Computed values

According to LAK on r2SCAN geometries, an In atom (bonded to 5 O and 1 H; to 5 O without the defect; 1.87 Å from the defect) at an O vacancy holding one H (charge -1; as H on metal; the missing O was bonded to 3 In; nearest metals In at 1.9 Å, In at 2.0 Å, In at 2.2 Å, Zn at 3.0 Å and In at 3.1 Å) in InGaZnO4 in the amorphous phase (remark: such values missed their lab check, which had only other elements; a learned potential made the glass; it may ionize in a larger cell; metals trap two of the electrons, and in HSE06 such forms are almost never as stable as charge +1) has a ¹¹⁵In quadrupolar coupling constant C_Q of -245 MHz.